Calculations on tetragonal Al4CN2Se (space group I-42m) with SevenNet-l3i5 (machine-learned potential) (remark: without LO-TO splitting) yield a highest zone-center phonon of 801 cm⁻¹.